First-principles data

When a single Co adatom at a square-microfacet (A-type) step on the Zr(0001) surface is calculated with PBEsol (remark: the same calculation in r2SCAN+rVV10 missed its lab check on metal adatoms; functionals disagree on its spin), the E_ads(step foot) relative to the gas-phase atom (negative = exothermic) is -6.316 eV.
When an isolated Zn adatom at the B-type step (triangular microfacet) on Ag(111) is calculated with r2SCAN+rVV10 (remark: this method missed its lab check on metal adatoms), the E_ads(step foot) relative to the gas-phase atom (negative = exothermic) is -1.719 eV.
When a single Co adatom at a square-microfacet (A-type) step on the Os(0001) surface is calculated with RPBE (remark: the same calculation in r2SCAN+rVV10 missed its lab check on metal adatoms), the E_ads(step foot) relative to the gas-phase atom (negative = exothermic) is -4.707 eV.
We ran PBEsol on an isolated Mg adatom at a close-packed step edge of Nb(110) (remark: the same calculation in r2SCAN+rVV10 missed its lab check on metal adatoms) and found that its E_ads(step foot) relative to the gas-phase atom (negative = exothermic) is -2.472 eV.